Calculated properties

[RPBE ΔSCF on r²SCAN+rVV10 geometries] Ru(0001), with a full layer of H in fcc hollows, surface Ru atom (bonded to 3 H and 9 Ru, and to C of the adsorbate; 0.3 Å above the adsorbate-free surface's top heavy atom) beside intact adsorbed CF3, coverage 0.99 per nm² (remark: its lab check passed, but had no case like this; at best metastable, as a reacted form is lower): Ru 3d5/2 core-level binding energy (CLBE, Fermi-level reference, aligned to one measured peak) = 279.94 eV, Ru 3d5/2 core-level shift with respect to the substrate line = -0.06 eV